Computed values

Within HSE03, dimolybdenum carbide (Mo₂C) (P3̄m1, trigonal) is found to have an average DOS within approximately ±0.4 eV of the Fermi level of 0.461 states/eV per atom. Within WC, ZrNbGa (I4/mmm, tetragonal) is found to have an average DOS within approximately ±0.4 eV of the Fermi level of 0.791 states/eV per atom. CaPdRuSi₂ (F222, orthorhombic) was studied in hybrid DFT (HSE06), where its average DOS within approximately ±0.4 eV of the Fermi level equals 0.268 states/eV per atom and its highest zone-center phonon frequency of the computed cell equals 411.1 cm-1. TaVCu₆Zn₄ (I4/mmm, tetragonal) (at a pressure of 10 GPa) was studied in SOGGA, where its average DOS within approximately ±0.4 eV of the Fermi level equals 0.464 states/eV per atom. SrCaBi3 (C2/c) was studied in WC, where its average DOS within approximately ±0.4 eV of the Fermi level equals 0.422 states/eV per atom. Cr₃WSb₈ (P422, tetragonal) (ε_biax = -3.6% in the (110) plane) was studied in DFT (PBEsol), where its average DOS within approximately ±0.4 eV of the Fermi level equals 0.706 states/eV per atom, its spin polarization near the Fermi level equals 17.24 %, its largest atomic spin magnetic moment equals 2.334 Bohr magnetons, its strain-induced change in total energy equals 35.62 meV per atom and its mean in-plane normal stress in the tension-positive convention equals -8.297 GPa. GePbSi₂C₃Sn (Cm, monoclinic) was studied in DFT (PBEsol), where its average DOS within approximately ±0.4 eV of the Fermi level equals 0.117 states/eV per atom, its highest zone-center phonon frequency of the computed cell equals 731.9 cm-1 and its formation energy referenced to the Cm phases of GeSi₃C₃Sn and GePb₃C₃Sn equals 54.47 meV per atom. Ca2Pt3Au3Al4 (Cmmm) was studied in MS-PBEl (remark: doubtful), where its average DOS within approximately ±0.4 eV of the Fermi level equals 0.427 states/eV per atom.